According to r2SCAN+rVV10, Hg3Te2I2 (C2, monoclinic) has a density of 7.42 g/cm³, an energy above competing phases of -50 meV/atom and a cohesive energy of 1.74 eV/atom. Measurements on Hg3Te2I2 (monoclinic, C2/c) find a density of 7.508 g/cm³ (calculated from X-ray cell). At the r2SCAN+rVV10 level, Ag2ZrBr6 (C2/m) shows a density of 4.88 g/cm³, an energy above competing phases of 46 meV/atom and a cohesive energy of 3.38 eV/atom. According to r2SCAN+rVV10, Sn2ClF3 (Cmcm, orthorhombic) has a density of 4.58 g/cm³, an energy above competing phases of 40 meV/atom and a cohesive energy of 3.94 eV/atom. At the r2SCAN+rVV10 level, TlCrSnS4 (Pm, monoclinic) shows a density of 4.93 g/cm³, an energy above competing phases of -7 meV/atom and a cohesive energy of 3.86 eV/atom. According to r²SCAN, Li3SbO3 (R3m, rhombohedral) has a density of 3.93 g/cm³, an energy above competing phases of 182 meV/atom and a cohesive energy of 4.00 eV/atom. At the HSE level, Li2SrGe (Pmmn, orthorhombic) shows a density of 3.14 g/cm³ and an energy above competing phases of -37 meV/atom. At the r²SCAN level, Li2TbN2 (I4/mmm, tetragonal) shows a density of 6.46 g/cm³ and an energy above competing phases of 331 meV/atom. According to GGA-PBEsol, YPaIr2Ge4 (Immm, orthorhombic) has a density of 11.02 g/cm³ and a states at Fermi level of 0.46 per eV per atom. According to r²SCAN, LiLaOTe (P4/nmm) has a density of 5.54 g/cm³, an energy above competing phases of 0 meV/atom and a cohesive energy of 5.17 eV/atom. According to r²SCAN, MoP (I4_1md, tetragonal) has a density of 7.29 g/cm³, a cohesive energy of 5.17 eV/atom and a states at Fermi level of 0.593 per eV per atom. Experimentally, MoP (P-6m2) has a density of 7.34 g/cm³. At the r²SCAN level, ReCoSi (P4/nmm, tetragonal) shows a density of 12.41 g/cm³, an energy above competing phases of 194 meV/atom, a cohesive energy of 5.77 eV/atom and a states at Fermi level of 0.45 per eV per atom. At the r²SCAN level, CaAl2Ge2 (P-3m1, trigonal) shows a density of 3.69 g/cm³, an energy above competing phases of -136 meV/atom, a cohesive energy of 3.89 eV/atom and a states at Fermi level of 0.05 per eV per atom. According to r2SCAN+rVV10, RbNaF2 (R-3m, rhombohedral) has a density of 3.70 g/cm³, an energy above competing phases of 68 meV/atom and a cohesive energy of 3.81 eV/atom. According to r2SCAN+U+rVV10, Cs2MnVBr6 (Fm-3m) has a density of 4.63 g/cm³ and an energy above competing phases of 47 meV/atom. At the GGA-PBEsol level, CuS (R-3m) shows a density of 4.72 g/cm³ and a states at Fermi level of 0.37 per eV per atom. Experimentally, CuS (covellite, P63/mmc) has a density of 4.7 g/cm³ (specific gravity of mineral). At the r2SCAN+rVV10 level, Cs3InP2 (Ibam) shows a density of 4.30 g/cm³, an energy above competing phases of -8 meV/atom and a cohesive energy of 2.55 eV/atom. At the r2SCAN+rVV10 level, CrSCl (F-43m, cubic) shows a density of 3.31 g/cm³, an energy above competing phases of 24 meV/atom and a cohesive energy of 3.99 eV/atom. At the r²SCAN level, CaZrH4 (P4/mmm, tetragonal) shows a density of 3.53 g/cm³, a cohesive energy of 3.46 eV/atom and a states at Fermi level of 0.256 per eV per atom. According to r²SCAN, AcSbSe (P4/nmm, tetragonal) has a density of 7.71 g/cm³, an energy above competing phases of -93 meV/atom, a cohesive energy of 4.62 eV/atom and a states at Fermi level of 0.09 per eV per atom. At the r2SCAN+rVV10 level, CsTlI3 (Cmcm, orthorhombic) shows a density of 5.50 g/cm³, an energy above competing phases of 52 meV/atom, a cohesive energy of 2.48 eV/atom and a states at Fermi level of 0.40 per eV per atom. At the r2SCAN+rVV10 level, Rb2PbHgBr6 (Fm-3m, cubic) shows a density of 4.78 g/cm³, an energy above competing phases of 70 meV/atom and a cohesive energy of 2.68 eV/atom. At the r²SCAN level, ZrAlGe (I4/mmm) shows a density of 5.91 g/cm³, a cohesive energy of 4.95 eV/atom and a states at Fermi level of 0.434 per eV per atom. According to r²SCAN, MgCuIn (P-62m, hexagonal) has a density of 6.20 g/cm³, a cohesive energy of 2.77 eV/atom and a states at Fermi level of 0.283 per eV per atom. According to r²SCAN, KNa2B3O6 (Cc, monoclinic) has a density of 2.46 g/cm³ and a cohesive energy of 5.65 eV/atom. At the GGA-PBE level, Sr3Tl2Ge (Cmcm, orthorhombic) shows a density of 5.96 g/cm³, an energy above competing phases of 37 meV/atom, a cohesive energy of 2.56 eV/atom and a states at Fermi level of 0.38 per eV per atom. According to r2SCAN+rVV10, NaAsF6 (R-3, rhombohedral) has a density of 3.46 g/cm³, an energy above competing phases of -187 meV/atom and a cohesive energy of 3.81 eV/atom. According to r2SCAN+rVV10, PdTe3Se2 (P-3m1, trigonal) has a density of 6.98 g/cm³, an energy above competing phases of 15 meV/atom, a cohesive energy of 3.06 eV/atom and a states at Fermi level of 0.10 per eV per atom. According to r²SCAN, CsRu2P2 (I4/mmm) has a density of 5.74 g/cm³, a cohesive energy of 4.75 eV/atom and a states at Fermi level of 0.448 per eV per atom. According to r2SCAN+rVV10, H8Si7O3F6 (P1, triclinic) has a density of 1.73 g/cm³, an energy above competing phases of 27 meV/atom and a cohesive energy of 4.37 eV/atom. According to r²SCAN, Ag2ZrTeO6 (R-3, rhombohedral) has a density of 7.16 g/cm³, an energy above competing phases of 2 meV/atom and a cohesive energy of 4.67 eV/atom. According to r²SCAN, SrAl2H2 (P-3m1, trigonal) has a density of 2.83 g/cm³, an energy above competing phases of 15 meV/atom and a states at Fermi level of 0.05 per eV per atom. According to r²SCAN, Mg4ScO4N (Pmmn, orthorhombic) has a density of 3.72 g/cm³ and a cohesive energy of 5.47 eV/atom.